Calculated properties

Compound & Functional & Ground-state spin multiplicity \\
\hline
gaseous Mo(SiH3)CpCl2 & ωB97M-V//ωB97X-D3(BJ) & 3 \\
gaseous Mo(SiCl2I)I3 & ωB97M-V//ωB97X-D3(BJ) & 3 \\